formula & system & functional & remark & out-of-plane 2D polarization (positive upward) [pC/m] & electrostatic potential step (vacuum above minus below) [V] \\
\hline
α-In2Se3-type monolayer of AlGaTe3 (Te-Al-Te-Ga-Te from the bottom) & relaxed starting from the polar arrangement, bottom metal 4-fold, top metal 6-fold coordinated & HSE06 on r²SCAN+rVV10 geometries & not checked against measurements; the polar form is unstable; another form is lower than the polar one & -8.75 & -0.988 \\